Calculated properties

Cd-doped InAs (F-43m, 6.6×10²⁰ cm⁻³, 3.7% of In sites substituted), uncharged dopants in a regular array, lattice held at its r2SCAN+rVV10 size and shape before doping, -43m symmetry at the dopant by r²SCAN (remark: not checked against measurements) -> interatomic distance from Cd averaged over its first nearest neighbors (1NN) 2.618 Å, off-centre displacement of cadmium 0.00 Å, average bond length of the replaced host atom before doping 2.634 Å
ZnO (P63mc) at a doping level of 1.2×10²¹ cm⁻³ (2.78% substitution of Zn by Cd), neutral dopants in a periodic supercell, lattice constants fixed at the undoped r2SCAN values, 3m site symmetry by r²SCAN (remark: not checked against measurements) -> interatomic distance from Cd averaged over its first nearest neighbors (1NN) 2.156 Å, minimum nearest-neighbor bond length d_min of Cd 2.151 Å, maximum Cd–ligand bond length 2.171 Å, off-centre displacement of cadmium 0.01 Å, average bond length of the replaced host atom before doping 1.973 Å
GaN (space group P6_3mc) doped with 9.2×10²⁰ cm⁻³ of Cd replacing 2.08% of the Ga atoms, neutral dopants in a periodic supercell, lattice constants fixed at the undoped r2SCAN values, 3m site symmetry by r²SCAN (remark: not checked against measurements) -> interatomic distance from Cd averaged over its first nearest neighbors (1NN) 2.166 Å, minimum nearest-neighbor bond length d_min of Cd 2.162 Å, maximum Cd–ligand bond length 2.167 Å, off-centre displacement of cadmium 0.01 Å, M_tot per dopant 0.56 μ_B, average bond length of the replaced host atom before doping 1.948 Å